Simulation summary

formula, symmetry, system, method, result
indium oxyiodide, Pmmn, -, vdW-DF3-opt2, energy of exfoliation 15.9 meV/Å²
Br2Mo2S, Cmcm, -, r²SCAN+rVV10, energy of exfoliation 15.1 meV/Å²
Bi2Po2Te, R-3m, -, rev-vdW-DF2, energy of exfoliation 22.5 meV/Å²
beta-silver iodate, -, orbitals: Ag I O, r²SCAN+D4, energy of exfoliation 42.0 meV/Å²; Ag s contribution to the monolayer valence band maximum 1 %; Ag d-orbital contribution to the VBM of an isolated layer 45 %; I s contribution to the monolayer valence band maximum 3 %; I p-orbital character of the VBM in the freestanding monolayer 2 %; O s contribution to the monolayer valence band maximum 0.0 %